| Crystal | Case | Theory | Mean bond length from Co to the ligand's O [Å] | Mean bond length from Co to water [Å] | Number of hydrogen bonds donated to the outer waters | Number of hydrogen bonds accepted from the outer waters |
|---|---|---|---|---|---|---|
| [Co(H<sub>3</sub>SiO<sub>4</sub>)(H<sub>2</sub>O)<sub>5</sub>]+ (solvent: water) | octahedral, quartet, ligand bound by 1 O, protonated at O ×3; ligand, in any protonation state: silicate | B3LYP-D4/C-PCM with 12 explicit outer waters | 2.032 | 2.166 | 10 | 5 |